DFT results

We ran HSE06 on r2SCAN geometries on Mn on Si's site at the 30° Shockley partial in silicon (Fd-3m) (Burgers vector 1/6⟨112⟩, line along ⟨110⟩, glide plane (111), core structure: glide set, with its core atoms paired along the line, one defect per 15.4 Å of line) (remark: the same calculation in r2SCAN missed its lab check) and found that its defect–dislocation interaction energy, attraction counted as positive, Fermi energy 0.16 eV above the valence band edge is 0.93 eV and its defect–dislocation interaction energy, attraction counted as positive, Fermi energy 1.11 eV above the valence band edge is 1.05 eV.

When Sn on Si's site at the C core of the Frank partial of vacancy type in SiC (P63mc) (4H polytype, Burgers vector 1/4[0001], line along ⟨11-20⟩, fault plane (0001), lowest core structure found, one defect per 12.3 Å of line) is calculated with DFT-r2SCAN (remark: this method missed its lab check in Si), the defect–dislocation interaction energy, attraction counted as positive, Fermi energy 0.57 eV above the valence band edge is 1.86 eV and the defect–dislocation interaction energy, attraction counted as positive, Fermi energy 1.74 eV above the valence band edge is 1.44 eV.

When the Ga vacancy at the As core of the Frank partial of vacancy type in gallium(III) arsenide (F-43m) (partial with b = 1/3⟨111⟩ bounding a (111) stacking fault, ξ ∥ ⟨110⟩, lowest-energy core of those found, 1 defect per 16.0 Å of line length) is calculated with HSE06 on r2SCAN geometries (remark: the same calculation in r2SCAN missed its lab check in Si; includes the potential of a charged line, which depends on the cell; may include the metastable core's own relaxation), the defect–dislocation interaction energy, attraction counted as positive, Fermi energy 0.26 eV above the valence band edge is 2.73 eV and the defect–dislocation interaction energy, attraction counted as positive, Fermi energy 1.22 eV above the valence band edge is 1.93 eV.